DFT results

trigonal Ti4Ga2N3 (No. 164)
functional: r²SCAN
volume: 11.9 Å^3/atom

orthorhombic NbRaO3 (No. 38)
functional: r2SCAN+rVV10
volume: 14.4 Å^3/atom

Cs2MgGeTe2Se2 (P-421m)
functional: HSEsol
volume: 34.2 Å^3/atom

trigonal Hf4Sc3Bi2N6 (No. 164)
functional: r²SCAN
volume: 14.8 Å^3/atom

ZnInPS (R3m)
functional: r2SCAN+rVV10
volume: 22.7 Å^3/atom

monoclinic sodium cuprate(III) (No. 12)
functional: HSE06
volume: 11.4 Å^3/atom

monoclinic ZrMg3Li2O6 (No. 12)
functional: HSE06
volume: 9.7 Å^3/atom

RhCdIn (Fddd)
functional: r²SCAN
volume: 19.7 Å^3/atom